PdCo₂Ni (space group P3m1, No. 156) was studied in HSE06, where its density of states within about 0.2 eV of the Fermi energy equals 0.486 states/eV per atom, its spin polarization near EF equals -54.50 % and its maximum local spin moment equals 2.050 μ_B.
Within vdW-DF-C09, Al₃Ni₄La (space group R-3m, No. 166) is found to have a density of states within about 0.2 eV of the Fermi energy of 0.580 states/eV per atom.
Within rev-vdW-DF2, rhombohedral Bi (space group R-3m) (-1% biaxial strain in the (10-10) plane) is found to have a density of states within about 0.2 eV of the Fermi energy of 0.112 states/eV per atom.
AuCu4In3 (space group P3m1) was studied in r²SCAN, where its density of states within about 0.2 eV of the Fermi energy equals 0.327 states/eV per atom.
Within r²SCAN, GaCo₂Zr (space group Fm-3m, No. 225) (on the lattice of ZrPd2Ga) is found to have a density of states within about 0.2 eV of the Fermi energy of 1.184 states/eV per atom, a mean Fermi velocity ⟨vF⟩ of 2.404 10⁵ m/s, a spin polarization near EF of -45.15 % and a maximum local spin moment of 1.466 μ_B.
Within LAK, GaNi₅As (space group P4/mmm, No. 123) (on the lattice of Ni5MgAs) is found to have a density of states within about 0.2 eV of the Fermi energy of 0.277 states/eV per atom.
AlInCu₂Co₂Ti₂ (space group P-4m2, No. 115) was studied in v2-sregTM, where its density of states within about 0.2 eV of the Fermi energy equals 0.909 states/eV per atom.
Within SCAN+rVV10, SmNaRb₂Cl₆ (space group Fm-3m, No. 225) is found to have a density of states within about 0.2 eV of the Fermi energy of 0.894 states/eV per atom, a spin polarization near EF of 100 % and a maximum local spin moment of 5.062 μ_B.
Within PBEsol, Al₂NiCr (space group P4/mmm, No. 123) is found to have a density of states within about 0.2 eV of the Fermi energy of 0.606 states/eV per atom, a mean Fermi velocity ⟨vF⟩ of 3.532 10⁵ m/s, a spin polarization near EF of 18.69 %, a Voigt–Reuss–Hill shear modulus of 79.38 GPa, a Young's modulus (Voigt–Reuss–Hill average) of 202.4 GPa and an elastic constant C11 of 203.4 GPa.
Within LDA, PtMg₂Sr (space group Cmcm, No. 63) is found to have a density of states within about 0.2 eV of the Fermi energy of 0.536 states/eV per atom.
Within r²SCAN, CoCeGeH (space group P4/nmm, No. 129) (-2.4% biaxial strain in the (110) plane) (remark: doubtful: the average over energy may be far from the value at the Fermi level itself, and can even change the other way) is found to have a density of states within about 0.2 eV of the Fermi energy of 0.896 states/eV per atom.
Pt₂NiCo₂ (space group R3m, No. 160) (on the lattice of Co2NiAl2) was studied in AM05, where its density of states within about 0.2 eV of the Fermi energy equals 1.760 states/eV per atom, its spin polarization near EF equals -63.65 % and its maximum local spin moment equals 1.797 μ_B.
NiFePd₂Co₆ (space group Amm2, No. 38) was studied in GAM, where its density of states within about 0.2 eV of the Fermi energy equals 0.892 states/eV per atom, its spin polarization near EF equals -71.38 % and its maximum local spin moment equals 2.953 μ_B.
gamma-zirconium monohydride was studied in PBEsol, where its density of states within about 0.2 eV of the Fermi energy equals 0.549 states/eV per atom.
Al₃InN₃As (space group P3m1, No. 156) was studied in vdW-DF, where its density of states within about 0.2 eV of the Fermi energy equals 0.114 states/eV per atom.
Within r²SCAN, Ge₃TeSSe₄ (space group P3m1, No. 156) is found to have a density of states within about 0.2 eV of the Fermi energy of 0.264 states/eV per atom.